Calculated properties

With rev-vdW-DF2//r²SCAN+rVV10, we obtain for the reaction O-Zr(C5H5)(NMe2)2* + NH2 → O-Zr(C5H5)(NMe2)(NMeCH2)* + NH3 (hydrogen abstraction by a radical; following O-H* + ZrCp(NMe2)3 → O-Zr(C5H5)(NMe2)2* + HNMe2; the grafted Zr is bonded to one O of the surface) on α-cristobalite SiO2(101) at a hydroxyl coverage of 4.9 nm⁻² (one OH per silanol Si) (1.63 nm² surface cell) (remark: not checked against measurements; no other adsorption site was searched) an adsorption energy before reaction (negative if bound) of -0.27 eV. Calculations on the reaction GeH4(g) + Cl* → H* + GeH3Cl(g) (exchange with a surface group; the two bonds swap partners) at a surface Si atom on Cl-covered Si(001)-2×1, strained by −1.5% in its plane (2.29 nm² cell) with HSE06-D3(BJ)//r²SCAN+rVV10 (remark: not checked against measurements) yield an adsorption energy before reaction (negative if bound) of -0.19 eV, a reaction energy (from the separated reactants to the separated products) of 0.26 eV and a reaction energy (from the separated reactants to the adsorbed products, before desorption) of 0.27 eV. Calculations on the ligand transfer F* + AlCl(CH3)2 → Cl* + AlF(CH3)2, which hands Cl to a top Hf atom (originally bonded to 5 F and 1 O) on amorphous HfO2 with 6.7 F per nm² (1.19 nm² cell) with HSE06-D3(BJ)//r²SCAN+rVV10 (remark: not checked against measurements; one patch of a glass that a learned potential made; the surface is metastable, as it has a lower form) yield an adsorption energy before reaction (negative if bound) of -2.06 eV, a reaction energy (from the separated reactants to the separated products) of -0.01 eV, a reaction energy (from the separated reactants to the adsorbed products, before desorption) of -1.91 eV and a desorption energy of the gaseous product of 1.90 eV. With ωB97M-V//r²SCAN+rVV10 with a CCSD(T) cluster correction, we obtain for the reaction SiH4(g) + H* → SiH3* + H2(g) (exchange with a surface group; the molecule's Si atom gives one of its own H atoms to the leaving group, and takes the surface's) at a surface Ge atom on H/Ge(001)-(2×1) (surface cell area 2.56 nm²) (remark: not checked against measurements) an adsorption energy before reaction (negative if bound) of -0.27 eV, a reaction energy (from the separated reactants to the separated products) of -0.28 eV, a reaction energy (from the separated reactants to the adsorbed products, before desorption) of -0.32 eV and a desorption energy of the gaseous product of 0.04 eV.